Calculated properties

cassiterite (tin dioxide), Caᵢ migration, path: the lowest for long-range travel along one line, charge +2 by HSE (remark: not checked against measurements) → migration barrier 0.21 eV, migration volume (positive if pressure raises the barrier) 0.2 Å³, slope of the migration barrier with tensile biaxial strain in the (001) plane -35 meV/%, slope of the migration barrier with tensile strain under uniaxial stress along [100] -7 meV/%
TaN in P-62m, Ca migration by the vacancy mechanism, on Ta's site, paired with a vacancy of Ta by optB86b-vdW on r²SCAN geometries (remark: not checked against measurements; activation energies built on it missed their lab check) → migration barrier (within the (001) plane) 3.73 eV, upper bound on the migration barrier (in all three dimensions) 4.08 eV, top of the highest hop in which the guest moves (above the lowest guest-vacancy pair) 1.57 eV
Mo2N in I41/amd, Ge migration by the interstitial mechanism by r²SCAN (remark: not checked against measurements; the host's order may not be its lowest; the perfect host can distort, which makes this less sure; the ideal crystal is unstable in this method; a lower, disordered structure isn't counted) → migration barrier (within the (001) plane) 1.92 eV, migration barrier (in all three dimensions) 2.71 eV, solution energy at the highest saddle (against bulk Ge) 5.94 eV
BN in F-43m, Zn migration by the vacancy mechanism, path: the lowest for long-range travel, on B's site, paired with a vacancy of B, charge -4 by HSE (remark: the pair may not be bound; not checked against measurements) → migration barrier 3.28 eV, migration volume (positive if pressure raises the barrier) 0.5 Å³, slope of the migration barrier with tensile biaxial strain in the (001) plane (minimum over orientations) -143 meV/%, slope of the migration barrier with tensile biaxial strain in the (001) plane (maximum over orientations) 160 meV/%, slope of the migration barrier with tensile strain under uniaxial stress along [110] (minimum over orientations) -99 meV/%, slope of the migration barrier with tensile strain under uniaxial stress along [110] (maximum over orientations) 86 meV/%
rhodium silicide in Pnma, Sbᵢ migration, axes b < a < c by PBEsol on r²SCAN geometries (remark: not checked against measurements) → migration barrier (along [010]) 2.62 eV, migration barrier (within the (100) plane) 2.71 eV, migration barrier (in all three dimensions) 2.89 eV, solution energy at the highest saddle (against bulk Sb) 6.39 eV
tungsten carbide in P6̄m2, vacancy-assisted gallium migration, on C's site, paired with a vacancy of C by r²SCAN (remark: not checked against measurements; activation energies built on it missed their lab check) → migration barrier (within the (001) plane) 3.51 eV, upper bound on the migration barrier (in all three dimensions) 5.93 eV, top of the highest hop in which the guest moves (above the lowest guest-vacancy pair) 2.10 eV
ruthenium aluminide in Pm3̄m, vacancy-assisted rhenium migration, on Al's site, paired with a vacancy of Al by RPBE on r²SCAN geometries (remark: not checked against measurements; activation energies built on it missed their lab check) → migration barrier (in all three dimensions) 4.33 eV, top of the highest hop in which the guest moves (above the lowest guest-vacancy pair) 4.33 eV
molybdenum mononitride in Pnma, Liᵢ migration, axes b < c < a by r²SCAN (remark: not checked against measurements; the perfect host can distort, which makes this less sure) → migration barrier (along [010]) 2.69 eV, upper bound on the migration barrier (in all three dimensions) 3.66 eV, solution energy at the highest saddle (against bulk Li) 5.12 eV